Calculated properties

With GGA-PBEsol, we obtain for a single Cu adatom on Ru(0001) with Al in a quarter of its top layer (remark: the added element's arrangement is assumed) a shortest distance to an Ru atom at the transition state of the lowest-barrier hop of 2.38 Å, a perpendicular height at the transition state for the most favourable hop, referenced to the clean surface's highest atom of 1.76 Å, a Bader partial charge at the lowest-barrier hop's transition state of -0.21 e and an adatom local spin magnetic moment, magnitude, by Hirshfeld analysis at the saddle of the minimum-barrier hop of 0.00 Bohr magnetons.